Calculated properties

the reaction Ir(EtCp)(cod)* → Ir(EtCp)* + cod* on Ir(111) precovered with 5.6 NH per nm², 1.61 nm² cell, cod: 1,5-cyclooctadiene / harmonic transition-state theory on RPBE//rev-vdW-DF2 (remark: the layer has a lower arrangement that the search missed; the search may have missed a lower arrangement of the layer; the path may rise further; only an estimate, as no saddle converged; may be too fast, as any rise to the separated fragments isn't counted; DFT didn't follow the whole path) / log10 of the reactive sticking probability at 300 °C, assuming no blocking by the layer: -29.9
HCHO* → HCO* + H* step on rhodium(111) carrying 2.5 preadsorbed N,N'-dimethylacetamidinate (Me-amd) ligands per nm², 1.57 nm² cell, Me-amd: N,N'-dimethylacetamidinate / harmonic transition-state theory on rev-vdW-DF2 (remark: this method missed its lab check on clean surfaces' barriers; any barrier to entering the layer is left out) / log10 of the reactive sticking probability at 300 °C, assuming no blocking by the layer: 0.0